Simulation summary

α-cristobalite SiO2(101) surface with 4.9 single silanol groups per nm², C atom (in C5H13O2Si; bonded to 3 H and O; one of 2 alike) of the adsorbed product of the step O-H* + Si(nPr)(OMe)3 → O-Si(nPr)(OMe)2* + MeOH, coverage 0.61 per nm² / HSE06 ΔSCF on r²SCAN+rVV10 geometries (remark: not checked against measurements; the product may have lower forms) / core-level C 1s binding-energy shift (relative to C bonded to 3 H and O in gaseous Si(nPr)(OMe)3) 0.00 eV
alpha-Al2O3 (space group R-3c), C on Al's site next to Ga on Al's site, charge +1, atom: C with 3 O at 1.30 Å, part of the defect / r²SCAN ΔSCF (remark: such values missed their lab check; less sure, as charge may have moved towards the hole) / C 1s core-level shift with respect to C_Al in the +1 charge state -0.03 eV / final-state relaxation contribution to the C 1s BE shift (reference: C on the Al sublattice at charge +1) 0.01 eV
hydroxylated (-111) surface of monoclinic HfO2 with 2.3 terminal and 2.3 bridging OH groups per nm², C atom (bonded to H and 2 C; one of 5 alike) of intact adsorbed benzaldehyde, coverage 0.76 per nm² / PBEsol ΔSCF on r²SCAN+rVV10 geometries (remark: not checked against measurements) / core-level C 1s binding-energy shift (relative to C bonded to H and 2 C in gaseous benzaldehyde, 1.39 and 1.39 Å from its heavy neighbours) -0.17 eV